Task: estimate the DFT (r2SCAN) result for an O atom (bonded to 2 In and 2 Ga; 2.66 Å from the defect) at interstitial H (charge -1; as H on metal; nearest metals Ga at 1.7 Å, In at 2.3 Å, Ga at 2.5 Å, In at 2.8 Å and In at 3.1 Å) in amorphous oxide of In and Ga in the atomic ratio 1:5 (remark: not checked against measurements; a learned potential made the glass; usually not the lowest form at this charge; without the cell's charged background, about 0.2 eV higher per unit of positive charge; with the core hole its sign may differ).
Answer: initial-state O 1s binding-energy shift (relative to its element's mean in the defect-free film) 0.01 eV and initial-state O 1s binding-energy shift (relative to the same atom without the defect) -0.40 eV